Simulation summary

SnPSe in Immm by PBEsol (remark: without LO-TO splitting) => ω_max(Γ) 614 cm⁻¹
tetragonal Ag₂Au₄Y in I4/mmm, #139 by PET-MAD-S 1.6 (machine-learned potential) (remark: without LO-TO splitting) => ω_max(Γ) 216 cm⁻¹
solid hydrogen peroxide (HO), P = 8 GPa by MACE-MPA-0+D3(BJ) (machine-learned potential) (remark: without LO-TO splitting) => ω_max(Γ) 2962 cm⁻¹
CsLiS in P63/mmc by PET-OMAD-S (machine-learned potential) (remark: without LO-TO splitting) => ω_max(Γ) 351 cm⁻¹
CoPdAgIn in Pmmm, on the lattice of PtPdAgIn by HSE06 (remark: without LO-TO splitting) => ω_max(Γ) 189 cm⁻¹
rhombohedral MoY₆O₁₂ in R3̄, #148, uniaxial strain ε = +3% along [112̄0] by PBEsol (remark: without LO-TO splitting) => ω_max(Γ) 749 cm⁻¹
LaOF in F-43m by PBEsol (remark: without LO-TO splitting) => ω_max(Γ) 358 cm⁻¹
tetragonal FeMnLaGe₂ in I4̄m2, #119 by r²SCAN (remark: without LO-TO splitting) => ω_max(Γ) 233 cm⁻¹
trigonal PbFe₂Ba₃Se₉ in P3̄m1, #164 by r²SCAN (remark: without LO-TO splitting) => ω_max(Γ) 211 cm⁻¹
R-niobium pentoxide, uniaxial strain ε = +1% along [010] by PBEsol (remark: without LO-TO splitting) => ω_max(Γ) 810 cm⁻¹ [expt.: unstrained Nb2O5 (N, C2/m): highest zone-centre phonon = 995 cm⁻¹ (298 K)]
cubic Au₂Sr in Fd3̄m, #227 by PBEsol (remark: without LO-TO splitting) => ω_max(Γ) 161 cm⁻¹
Mg2Nb2O7 in C2/m by SevenNet-0 (machine-learned potential) (remark: without LO-TO splitting) => ω_max(Γ) 891 cm⁻¹
triclinic SnIn₂S₅ in P1, #1 by HSE06 (remark: without LO-TO splitting) => ω_max(Γ) 391 cm⁻¹
Rb2CuF5 in P4/mmm by SevenNet-l3i5 (machine-learned potential) (remark: not the ground state; without LO-TO splitting) => ω_max(Γ) 470 cm⁻¹
triclinic AlGaCdSSe₃ in P1, #1, +2% biaxial strain parallel to (001) by PBEsol (remark: without LO-TO splitting) => ω_max(Γ) 406 cm⁻¹
orthorhombic InAgSr in Imm2, #44 by PBEsol (remark: without LO-TO splitting) => ω_max(Γ) 139 cm⁻¹
L12 Ir₃Ta, P = 2 GPa by PET-OMAD-S (machine-learned potential) (remark: without LO-TO splitting) => ω_max(Γ) 174 cm⁻¹
TiWRhAl3 in Amm2 by PBEsol (remark: without LO-TO splitting) => ω_max(Γ) 379 cm⁻¹
Fe5Pt in Cmmm by PET-OMat-S (machine-learned potential) (remark: without LO-TO splitting) => ω_max(Γ) 278 cm⁻¹
half-Heusler BiRhHf by PBEsol (remark: without LO-TO splitting) => ω_max(Γ) 189 cm⁻¹
tetragonal MgLa₂Ca in P4/mmm, #123 by PBEsol (remark: without LO-TO splitting) => ω_max(Γ) 208 cm⁻¹
Cd2HgSe3 in P3m1 by PBEsol (remark: without LO-TO splitting) => ω_max(Γ) 187 cm⁻¹
alpha-Zn2V2O7 in C2/c by r²SCAN (remark: without LO-TO splitting) => ω_max(Γ) 980 cm⁻¹
HgZn4Te4S in I-4 by Stillinger-Weber (force field) (remark: without LO-TO splitting) => ω_max(Γ) 409 cm⁻¹